Simulation summary

Task: estimate the dielectric-dependent PBE0 result for amorphous Ti$_{0.9}$Ta$_{0.1}$O$_{1.76}$N$_{0.2}$ in contact with GaN (remark: a learned potential made the glass).
Answer: calculated forbidden gap width of the dielectric 4.019 eV

Task: estimate the dielectric-dependent PBE0 result for amorphous Lu$_{0.8}$Al$_{0.2}$O$_{1.5}$ in contact with GaN (remark: a learned potential made the glass).
Answer: calculated forbidden gap width of the dielectric 5.730 eV

Task: estimate the dielectric-dependent PBE0 result for amorphous Al$_{0.5}$Hf$_{0.5}$O$_{1.5}$N$_{0.17}$ in contact with Si (remark: a learned potential made the glass; this method failed its lab check).
Answer: calculated forbidden gap width of the dielectric 5.748 eV

Q: What does dielectric-dependent PBE0 give for amorphous Ti$_{0.8}$B$_{0.2}$O$_{1.9}$ in contact with GaN (remark: a learned potential made the glass)?
A: The calculated forbidden gap width of the dielectric is 5.226 eV.

Task: estimate the dielectric-dependent PBE0 result for amorphous CaHfO$_3$ in contact with Si (remark: a learned potential made the glass; this method failed its lab check).
Answer: calculated forbidden gap width of the dielectric 5.943 eV

Q: What does dielectric-dependent PBE0 give for amorphous Al$_{0.7}$B$_{0.3}$O$_{1.5}$ in contact with GaN (remark: a learned potential made the glass)?
A: The calculated forbidden gap width of the dielectric is 8.160 eV.

Task: estimate the dielectric-dependent PBE0 result for amorphous Sr$_{0.9}$Zn$_{0.1}$O$_{0.86}$N$_{0.1}$ in contact with WS$_2$ monolayer (remark: a learned potential made the glass; this method failed its lab check).
Answer: calculated forbidden gap width of the dielectric 3.103 eV

Task: estimate the dielectric-dependent PBE0 result for amorphous Sc$_{0.9}$Zr$_{0.1}$O$_{1.55}$ in contact with 4H-SiC (remark: a learned potential made the glass).
Answer: calculated forbidden gap width of the dielectric 5.824 eV